Calculated properties

DFT (LDA) run on Fe6Al3VSi2 (Cmmm, #65) (remark: doubtful: it includes the strain energy of another functional's geometry) finished: Fe2AlSi–Fe2AlV mixing energy (P4/mmm endmembers as reference) = -38.21 meV per atom